[LDA] Ru3Ir (P-6m2), (11-20) surface, 8.1 Å film: electronic DOS in a window of about ±0.2 eV centered on the Fermi energy = 1.454 states/eV per atom
[r²SCAN] Au₅Cu₆Pt (Immm), (001)-oriented surface, slab thickness = 5.9 Å: electronic DOS in a window of about ±0.2 eV centered on the Fermi energy = 0.291 states/eV per atom
[HSE06] CoNi₂Ta, (100) slab, thickness t ≈ 7 Å: electronic DOS in a window of about ±0.2 eV centered on the Fermi energy = 0.555 states/eV per atom
[rMS-RPBEl] B₄HfNb₂ (Immm): electronic DOS in a window of about ±0.2 eV centered on the Fermi energy = 0.154 states/eV per atom
[HSEsol+SOC] CuNiZr₂ (P2₁/m), (010)-oriented surface, slab thickness = 8.3 Å: electronic DOS in a window of about ±0.2 eV centered on the Fermi energy = 0.634 states/eV per atom
[HSE06] CrNbCN (R3m), (11-20) surface, 7.6 Å film: electronic DOS in a window of about ±0.2 eV centered on the Fermi energy = 0.180 states/eV per atom, near-EF spin polarization = 2.33 %, maximum atom-resolved spin moment = 2.448 μ_B
[PBEsol+D3(BJ)] Ag5Al4 (I4/mmm): electronic DOS in a window of about ±0.2 eV centered on the Fermi energy = 0.343 states/eV per atom
[HSE06] AuMgPdY (F4̄3m): electronic DOS in a window of about ±0.2 eV centered on the Fermi energy = 0.508 states/eV per atom, mean carrier speed at the Fermi energy = 7.791 10⁵ m/s
[PBEsol] Cr2B (I4/mcm): electronic DOS in a window of about ±0.2 eV centered on the Fermi energy = 0.863 states/eV per atom
[HISS] Cu₂PSe₄ (I4̄2m), (101)-oriented surface, slab thickness = 14.5 Å: electronic DOS in a window of about ±0.2 eV centered on the Fermi energy = 0.612 states/eV per atom
[r²SCAN] CoNi2Al2, (001) film, about 7 Å thick (on the ordered crystal's own axes), with Cu for the outermost Ni: electronic DOS in a window of about ±0.2 eV centered on the Fermi energy = 0.348 states/eV per atom, near-EF spin polarization = 34.21 %, maximum atom-resolved spin moment = 0.498 μ_B
[PBEsol] Al₃Ca₂Ir₂ (C2/m): electronic DOS in a window of about ±0.2 eV centered on the Fermi energy = 0.459 states/eV per atom, polycrystalline shear modulus in the Voigt-Reuss-Hill approximation = 44.75 GPa, Hill Young's modulus EH = 113.7 GPa, Hill-averaged Poisson ratio = 0.270, polycrystalline longitudinal sound velocity = 4.622 km s⁻¹, shear sound speed (polycrystalline) = 2.595 km s⁻¹
[LDA] Ag4Cu (I4/m), (101) surface, 10.0 Å film (remark: doubtful): electronic DOS in a window of about ±0.2 eV centered on the Fermi energy = 0.332 states/eV per atom
[PBEsol] N₂OSnTi₄ (P6̄m2), (112̄0)-oriented surface, slab thickness = 6.1 Å: electronic DOS in a window of about ±0.2 eV centered on the Fermi energy = 0.730 states/eV per atom
[HISS+SOC] Ta2RuPt (I4/mmm), (100) surface, 6.1 Å film: electronic DOS in a window of about ±0.2 eV centered on the Fermi energy = 0.674 states/eV per atom
[r²SCAN] delta-Al₃Pd₂, (101̄0)-oriented surface, slab thickness = 10.9 Å: electronic DOS in a window of about ±0.2 eV centered on the Fermi energy = 0.350 states/eV per atom
[r²SCAN+rVV10] Rh₂Sc₃ (P3̄m1): electronic DOS in a window of about ±0.2 eV centered on the Fermi energy = 0.704 states/eV per atom
[PBEsol] Co₃Cu₃Pt (R3m), (112̄0)-oriented surface, slab thickness = 5.1 Å: electronic DOS in a window of about ±0.2 eV centered on the Fermi energy = 0.988 states/eV per atom, maximum atom-resolved spin moment = 1.945 μ_B
[PBEsol] NbMo2 (I4/mmm), (001) surface, 14.3 Å film: electronic DOS in a window of about ±0.2 eV centered on the Fermi energy = 1.139 states/eV per atom
[WC] B₂Ru (Pmmn), (100)-oriented surface, slab thickness = 5.7 Å: electronic DOS in a window of about ±0.2 eV centered on the Fermi energy = 0.360 states/eV per atom
[r²SCAN-L] TaW₆ (I4/mmm), (101)-oriented surface, slab thickness = 9.4 Å: electronic DOS in a window of about ±0.2 eV centered on the Fermi energy = 0.869 states/eV per atom
[PBEsol] C₂N₂NbTa₃ (P6̄m2), (112̄0)-oriented surface, slab thickness = 7.4 Å: electronic DOS in a window of about ±0.2 eV centered on the Fermi energy = 0.609 states/eV per atom
[r²SCAN] CoRuY₂ (Fm3̄m), (110)-oriented surface, slab thickness = 9.4 Å: electronic DOS in a window of about ±0.2 eV centered on the Fermi energy = 0.642 states/eV per atom, near-EF spin polarization = -18.86 %, maximum atom-resolved spin moment = 1.682 μ_B
[PBEsol] Al₃Ge₂La₃Rh (P6̄2m): electronic DOS in a window of about ±0.2 eV centered on the Fermi energy = 0.375 states/eV per atom, polycrystalline shear modulus in the Voigt-Reuss-Hill approximation = 49.32 GPa, Hill Young's modulus EH = 123.5 GPa, C11 = 120.9 GPa, C12 = 50.68 GPa, C13 = 63.69 GPa